Simulation summary

When a thermal ALD recipe for Ru on Ru(101̄1) (pulse order: CpRu(CO)2C2H5, O₂, H₂) (doses: 10 Pa for 2 s then 100 Pa for 10 s then 100 Pa for 10 s, with 5 s purges) is calculated with a mean-field microkinetic model on RPBE//rev-vdW-DF2 (worse than guessing on published processes) (remark: this model missed its lab check; the model has no sink for the precursor's carbon, so any that stays limits growth; no sign that the precursor is stable; saturation is unsure, as dense layers rebuild the surface), the high-temperature end of the ALD window for a scan from 50 to 400 °C is 375 °C.
When thermal ALD of Rh on Rh(211) from Rh(EtCp)(chd), then H2O (doses: 10 Pa for 2 s then 100 Pa for 10 s, with 5 s purges, chd: 1,3-cyclohexadiene) is calculated with a mean-field microkinetic model on r²SCAN+rVV10//rev-vdW-DF2 (worse than guessing on published processes) (remark: this model missed its lab check; every site acts as a step edge in the model; the precursor already loosens a ligand as it lands; the model has no sink for the precursor's carbon, so any that stays limits growth; no sign that the precursor is stable; the slab's lower magnetic state isn't used), the high-temperature end of the ALD window for a scan from 50 to 400 °C is 400 °C.